First-principles data

r²SCAN+rVV10 gives anatase TiO₂(001) after O-to-Br exchange of 3.1 O atoms/nm² (2 Br per O removed), starting from the clean surface (surface unit cell of 1.28 nm²) (remark: a rebuilt layer, which a real surface needn't reach; from a provisional projection; the starting surface has a lower form) an average ICOHP of the intact Ti–O back bonds before surface modification (lifted surface Ti bonded to 3 added Br) of -4.18 eV and a bond-averaged ICOHP after modification between a lifted surface Ti bound to 3 added Br and the O neighbours to which it is still back-bonded of -5.09 eV.
r²SCAN+rVV10 gives SrO-terminated tetragonal SrTiO₃(001), initially bare, with 9.9 O per nm² each replaced by 2 F (surface unit cell of 1.21 nm²) (remark: a rebuilt layer, which a real surface needn't reach; from a provisional projection) a ⟨ICOHP⟩ of intact Sr–O back bonds, before modification, surface Sr sites taking up 1 added F of -0.55 eV and an ICOHP_avg,after of retained Sr–O back bonds for surface Sr coordinated by 1 added F of -0.54 eV.
r²SCAN+rVV10 gives initially bare rutile GeO2(110), after replacing 2.8 O per nm² by S (surface unit cell of 1.07 nm²) (remark: from a provisional projection; sensitive to the slab's thickness) a ⟨ICOHP⟩ of intact Ge–O back bonds, before modification, surface Ge sites taking up 1 added S of -5.20 eV and an ICOHP_avg,after of retained Ge–O back bonds for surface Ge coordinated by 1 added S of -5.16 eV.
r²SCAN+rVV10 predicts that hydroxylated MgO(111) (13.1 bridging OH/nm²) after OH → F exchange at 13.1 sites per nm² (surface unit cell of 0.92 nm²) (remark: from a provisional projection) has a ⟨ICOHP⟩ of intact Mg–O back bonds, before modification, surface Mg sites taking up 3 added F of -1.35 eV and an ICOHP_avg,after of retained Mg–O back bonds for surface Mg coordinated by 3 added F of -1.30 eV.
r²SCAN+rVV10 predicts that the originally bare (010) face of alpha-MoO₃ after uptake of 5.4 HBr molecules per square nanometer (surface unit cell of 1.29 nm²) (remark: a rebuilt layer, which a real surface needn't reach; from a provisional projection; the slab may be too thin) has a ⟨ICOHP⟩ of intact Mo–O back bonds, before modification, surface Mo sites taking up 1 added Br of -5.62 eV and an ICOHP_avg,after of retained Mo–O back bonds for surface Mo coordinated by 1 added Br of -6.42 eV.
r²SCAN+rVV10 predicts that the hydroxylated monoclinic ZrO₂(001) surface bearing 7.5 bridging OH/nm², after 5.6 OH/nm² were substituted by F (surface unit cell of 1.07 nm²) (remark: from a provisional projection) has a ⟨ICOHP⟩ of intact Zr–O back bonds, before modification, surface Zr sites taking up 1 added F of -4.35 eV and an ICOHP_avg,after of retained Zr–O back bonds for surface Zr coordinated by 1 added F of -4.37 eV.
r²SCAN+rVV10 predicts that initially bare bixbyite Y2O3(111), after adsorbing 9.3 HCl per nm² (1.94 nm² cell) (remark: a rebuilt layer, which a real surface needn't reach; from a provisional projection) has a ⟨ICOHP⟩ of intact Y–O back bonds, before modification, surface Y sites taking up 3 added Cl of -3.83 eV and an ICOHP_avg,after of retained Y–O back bonds for surface Y coordinated by 3 added Cl of -3.50 eV.
r²SCAN+rVV10 predicts that initially bare α-quartz SiO2(0001), closed by siloxane bridges, after replacing 3.5 O per nm² by S (surface unit cell of 1.44 nm²) (remark: from a provisional projection) has a ⟨ICOHP⟩ of intact Si–O back bonds, before modification, surface Si sites taking up 1 added S of -9.11 eV and an ICOHP_avg,after of retained Si–O back bonds for surface Si coordinated by 1 added S of -8.75 eV.